Computed values

monoclinic GeN4SiSn (010) (P21/m), film thickness 7.9 Å; HSE03; calculated Eg: 0.92 eV
rhombohedral Ca3SiO5 (R3m), neutral Ca vacancy (site 1 of 3), 27-atom cell; DFT-PBEsol; mean outward NN displacement Δr around the defect: 0.261 Å; maximum host-atom displacement Δr_max: 0.560 Å
rhombohedral Co3IrSi4 (R3), Cu-for-Ir substitution (CuIr), 1 out of 4; DFT-PBEsol; calculated energy of the lowest unoccupied state relative to the highest occupied state: 0.000 eV
monoclinic ordered Sn0.5Ge0.5O2 (010) (P21/c), film thickness 4.6 Å; HSE03; calculated lowest direct band-gap energy E_dir: 3.364 eV
monoclinic Ge3SSe3Sn (Pm), neutral S-on-Ge antisite defect (SGe) (site 2 of 3), 32-atom cell, chemical potentials of the pure elements; PET-MAD-S 1.6 (machine-learned potential) (remark: doubtful: it includes the strain energy of another functional's geometry); formation energy: 1.33 eV
hexagonal ordered Ge0.75Si0.25 (10-10) (P63mc), film thickness: 10.2 Å, termination: H; HSE06@PBE; calculated lowest direct band-gap energy E_dir: 1.500 eV
tetragonal ordered W0.75Mo0.25O3 (P4mm), neutral W vacancy (VW) (site 2 of 3), cell size N_atoms = 32; PW91 (remark: doubtful: the moment doesn't fit the electron count, so bands are partly filled on this k-mesh); cell spin magnetic moment: 1.875 μ_B; largest single-site spin moment (m_max): 0.286 μ_B
Ge2SbAlS5 (P3m1), sheet, 2 layers; rev-vdW-DF2; average nearest-neighbor distance ⟨dNN⟩: 2.598 Å; thickness d from the bottommost to the topmost atom: 27.74 Å; average layer spacing d_avg: 15.33 Å
cubic YSb (yttrium antimonide) (F-43m), La-for-Y substitution (LaY), 1 out of 16; DFT-PBEsol; ΔE_sub: -0.10 eV
Ga3Se2S (Cm), sheet, 1 layer; PBE+D3(BJ) (remark: doubtful); electron affinity: 3.91 eV
trigonal SSeW (P-3m1), 2D sheet, 3 layers thick; optB88-vdW (remark: doubtful); electron affinity: 4.54 eV
trigonal AuPdSn2 (P-3m1); DFT-PBE; mean density of states in a window of roughly ±0.2 eV centred on EF: 0.334 states/eV per atom; avg. Fermi velocity vF: 9.938 10⁵ m/s
NaNCO (R3m), (11-20) surface, 6.9 Å film; DFT (LDA); VBM depth below vacuum: 6.48 eV
W2SSe3 (C2/m), sheet, 1 layer; PBE+D3(BJ) (remark: doubtful); conduction-band effective mass: 0.48 m0
monoclinic ordered Hf0.125Zr0.875N (C2/m), Pb-for-Zr substitution (PbZr) (site 2 of 4), 1 out of 14; DFT-PBE; ΔE_sub: 6.74 eV
TaWTe4 (P-6m2), Cr substituting for W, 1 in 4; SevenNet-0 (machine-learned potential) (remark: doubtful: it includes the strain energy of another functional's geometry); ΔE_sub: 0.27 eV
rhombohedral K4P2Zn (11-20) (R-3m), film thickness 5.7 Å; DFT-PBE; surface energy σ: 0.24 J m⁻²
orthorhombic AlCuMn2 (110) (Pmmm), film thickness 8.6 Å; DFT-PBEsol; mean density of states in a window of roughly ±0.2 eV centred on EF: 0.787 states/eV per atom; near-EF spin polarization: -38.84 %; largest single-site spin moment (m_max): 3.162 μ_B
HfZrTi2Si8 (Cm), Ta substituting for Ti, 25% Ta; DFT-r2SCAN; a-axis length: 7.196 Å; cell length b: 7.227 Å; cell parameter along the c axis: 7.330 Å; average bond length at the dopant site (10 nearest neighbors): 2.699 Å; volume change per atom: 0.348 %
orthorhombic Ba2Sn (010) (Pnma), film thickness 8.3 Å; DFT-PBEsol; average nearest-neighbor distance ⟨dNN⟩: 3.378 Å; film thickness t from the outermost nuclear positions: 6.657 Å; shortest nearest-neighbor distance: 3.327 Å
monoclinic Co2CuNi3 (Cm); EAM (force field); G_VRH: 69.95 GPa; modulus of elasticity (Hill average): 183.5 GPa; maximum phonon frequency at Γ (simulation cell): 306.7 cm-1; mixing energy relative to Co5Cu and Ni5Cu in the Cm structure: 0.791 meV/atom; isotropic Poisson ratio (VRH): 0.312; longitudinal wave speed cL in a polycrystal: 5.377 km/s
trigonal ordered In0.5Ga0.5Sb (P3m1), neutral Ga self-interstitial (Ga_i), cell size N_atoms = 36; DFT-PBEsol; maximum host-atom displacement Δr_max: 2.793 Å
monoclinic PtS2Se2Sn (C2/m); r2SCAN+rVV10 (remark: doubtful: it includes the strain energy of another functional's geometry); enthalpy of formation: -0.48 eV per atom
TaNb5N6 (P-62m), (10-10) surface, 13.3 Å film; DFT-PBE; mean density of states in a window of roughly ±0.2 eV centred on EF: 0.404 states/eV per atom